Calculated properties

| formula | case | method | remark | result |
|---|---|---|---|---|
| free-standing (011) slab of polar orthorhombic (Pca21) HfO2 with 8 cation layers | polar c axis, -1.5% in-plane biaxial strain, 1 OH⁻ on the P+ face and 1 H⁺ on the P− face per 36 Å² | r²SCAN+rVV10 | not checked against measurements | spacing between cation layers 1 and 2 (counted from the polarization's positive face) 1.421 Å; spacing between cation layers 2 and 3 (counted from the polarization's positive face) 1.982 Å; spacing between cation layers 3 and 4 (counted from the polarization's positive face) 1.753 Å; spacing between cation layers 4 and 5 (counted from the polarization's positive face) 1.838 Å; spacing between cation layers 5 and 6 (counted from the polarization's positive face) 1.770 Å; spacing between cation layers 6 and 7 (counted from the polarization's positive face) 1.873 Å |
| unsupported (112) nanosheet comprising 8 cationic layers of t-ZrO2 (P42/nmc) | planes indexed using lattice constants 3.6, 3.6, 5.2 Å, after adsorption of 1 HF on each face of the 37 Å² cell | r²SCAN+rVV10 | not checked against measurements; it may have no barrier to the lower form; only metastable | spacing between cation layers 1 and 2 (counted from the surface, mean of both faces) 1.677 Å; spacing between cation layers 2 and 3 (counted from the surface, mean of both faces) 1.880 Å; spacing between cation layers 3 and 4 (counted from the surface, mean of both faces) 1.828 Å; spacing between cation layers 4 and 5 (counted from the surface, mean of both faces) 1.795 Å |